crystal & symmetry & case & experiment & method & remark & result \\
\hline
Co9Nb2Ta & - & slab cut parallel to the (0001) plane, thickness: approx. 12 Å, indexing: ordered cell & - & PBEsol & - & net spin moment 0.47 Bohr magnetons per atom \\
GaNiO3 & - & slab cut parallel to the (001) plane, approximately 9 Å in thickness, {0001}-oriented in the parent hexagonal frame, scandium in place of the outermost gallium & - & HSE06 & - & net spin moment 0.20 Bohr magnetons per atom \\
In3Ni3Lu2Y & Amm2, No. 38 & - & - & WC & - & N(E) within ~0.4 eV of EF 0.681 states/eV per atom \\
CoTeMoO6 & P21212, No. 18 & 2D form, 2-layer & - & HSE06 & not the ground state & reciprocal of the direction-averaged inverse hole effective mass 4.654 m0; largest on-site spin moment 2.705 Bohr magnetons \\
NiRb3F7 & P4/mbm, No. 127 & - & - & HSE06 & - & calculated maximum gap around the Fermi energy 3.054 eV; calculated HOMO-LUMO gap 3.054 eV \\
AuBa2Sb & P4/mmm, No. 123 & Sr_Ba defect, dopant: Sr, 25% & - & r2SCAN-L & - & N(E) within ~0.4 eV of EF 0.351 states/eV per atom \\
Al3InPAs3 & P3m1, No. 156 & (11-20)-oriented surface, 6.1-Å-thick slab & - & PBEsol & - & valence band maximum below the vacuum level 5.43 eV \\
Sn2Se3 (tin sesquiselenide) & P-3m1, No. 164 & 2D form, 2-layer & - & optB88-vdW & doubtful & workfunction 5.50 eV \\
MgBaGe & P213, No. 198 & - & - & r2SCAN+D3(BJ)-ATM & - & ΔEf -0.57 eV/atom \\
Au2PdMg8 & Immm, No. 71 & - & - & PBEsol & - & ΔEf -0.41 eV/atom \\
NbHf3CN2 & Imm2, No. 44 & neutral V_Hf defect (site 2 of 3), relative to the pure elements, supercell of 35 atoms & - & r2SCAN+SOC & doubtful: it includes the strain energy of another functional's geometry & formation energy 2.83 eV \\
Rh3Pu & Pm-3m, No. 221 & - & formation enthalpy = -198 kJ/mol (298 K, Knudsen effusion mass spectrometry) & LDA & doubtful: the reference from which the result counts may be unsound & ΔEf -0.24 eV/atom \\